DFT (r2SCAN) gives FePd<sub>3</sub>Si<sub>2</sub> (space group P2<sub>1</sub>/m) (remark: the magnetic order is undecided) a magnetic moment of 0.00 μB/atom. PET-MAD, harmonic, on a structure that the potential relaxed and DFT didn't predicts that Mg<sub>2</sub>NiP<sub>2</sub> (space group Immm) has a lowest optical phonon at Γ (negative if imaginary) by a learned potential of 118 cm⁻¹, a highest phonon at Γ without the LO shift by a learned potential of 388 cm⁻¹, a lowest phonon among the waves that double the cell (negative if imaginary) by a learned potential of 69 cm⁻¹, a most imaginary phonon (negative, or 0 if there is none) by a learned potential of 0 cm⁻¹, a top of the phonon spectrum by a learned potential of 397 cm⁻¹ and a mean phonon frequency by a learned potential of 241 cm⁻¹. r²SCAN+U predicts that Mn<sub>2</sub>HfV<sub>2</sub>O<sub>6</sub> (space group Pnma) has a bulk modulus of 155 GPa. r²SCAN+rVV10 gives YNiTiS5 (space group C2/m) a calculated band gap of 0.00 eV. DFT (r2SCAN) predicts that the (0001) face of ScTi<sub>4</sub>Co<sub>3</sub>Pd<sub>12</sub> (space group R3m) has a surface energy of 1.64 J/m2. r²SCANh predicts that CuFeRh<sub>2</sub>O<sub>5</sub> (space group P-6m2) has a calculated band gap of 1.18 eV. DFT (r2SCAN) predicts that the (10-13) face of Cr<sub>2</sub>Ru<sub>3</sub>Al (space group P-3m1) has a surface energy of 2.71 J/m2. DFT (r2SCAN) predicts that HoFe₄Al₈ (space group No. 139) has a volume of 14.5 Å³/atom. r²SCAN+rVV10 predicts that Pd2SnBi2 (space group Pnnm) has a density of 10.82 g/cm³, an energy above competing phases of 24 meV/atom, a cohesive energy of 3.81 eV/atom and a states at Fermi level of 0.40 per eV per atom. DFT (r2SCAN) gives VMo<sub>2</sub>MnB<sub>8</sub> (space group R3m) a bulk modulus of 273 GPa. DFT (r2SCAN) gives Zr<sub>3</sub>Co<sub>3</sub>GeSi<sub>2</sub> (space group P-62m) a formation energy of -0.72 eV/atom. DFT (r2SCAN) predicts that Mn<sub>2</sub>Pd (space group C2/m) has a formation energy of -0.33 eV/atom. r²SCAN+rVV10 predicts that ZnBeO<sub>2</sub> (space group P4<sub>2</sub>/mmc) has a formation energy of -1.82 eV/atom. r²SCAN+U predicts that GaGeNbO<sub>6</sub> (space group P321) (no spin) has a formation energy of -2.37 eV/atom. DFT (r2SCAN) gives TiIn2Ge (space group Pc) a formation energy of -0.30 eV/atom. DFT (r2SCAN) predicts that TiSiB (space group Pmmm) has a calculated band gap of 0.00 eV. DFT (r2SCAN) predicts that Re3N4 (space group I-43d) has a volume of 12.9 Å³/atom. DFT (PBEsol) gives Li<sub>2</sub>MgTiCu<sub>2</sub>Ga<sub>2</sub> (space group P-4m2) a magnetic moment of 0.00 μB/atom. hybrid DFT (HSE06) predicts that NaBC<sub>2</sub>O<sub>6</sub> (space group C2) has a share of the volume's shrinking that falls along the least compressible direction of -40.8 % and a shear modulus of the softest plane and direction of 0.8 GPa. DFT (r2SCAN) gives Ba<sub>3</sub>Sr<sub>4</sub>Gd<sub>3</sub>Lu<sub>3</sub>NiTe<sub>12</sub> (space group R3) a volume of 35.5 Å³/atom. DFT (r2SCAN) predicts that TaReIr (space group I41/amd) has a magnetic moment of 0.00 μB/atom. DFT (r2SCAN) predicts that Mn<sub>2</sub>GeC (space group P6<sub>3</sub>/mmc) has a bulk modulus of 167 GPa. DFT (r2SCAN) predicts that FeRuSi (space group P-62m) has a magnetic moment of 1.16 μB/atom. r²SCAN+DMFT at 600 K with a fixed double counting, paramagnetic gives Co<sub>2</sub>NiPt (space group Cmcm) a paramagnet's gap by DMFT of 0.0 eV, a largest instantaneous local moment along one axis by DMFT of 1.66 μB and a paramagnet's largest lasting local moment along one axis by DMFT of 1.00 μB.